formula  space group  system  theory  third-order force as a percentage of the second-order force for classical thermal displacements  four-phonon percentage of the total scattering rate of heat-carrying phonons  100 × κC/(κP + κC)
orthorhombic ZnGeAsP  I212121  T = 300 K  r2SCAN meta-GGA  16  8  0.00